Simulation summary

At the r2SCAN-D4/SMD//B3LYP-D4 with no outer waters level, the aqueous conversion of [Cd(C3H3O4)(H2O)5]⁺ (octahedral, singlet, ligand bound by 1 carboxyl O, protonated at carboxyl O) to [Cd(C3H3O4)(H2O)6]⁺ (pentagonal bipyramidal, singlet, ligand bound by 1 carboxyl O, protonated at carboxyl O) (balanced by liquid water; ligand, in any protonation state: malonate) (remark: not checked against measurements) shows a standard Gibbs free energy change at 25 °C of 18.4 kJ/mol.